First-principles data

According to r2SCAN-D4//ωB97X-D3(BJ), the gas-phase dissociative electron attachment e⁻ + MoMeCl5 → MoCl5 + CH3⁻ (remark: not checked against measurements) has a thermochemical threshold energy at 0 K of 0.57 eV.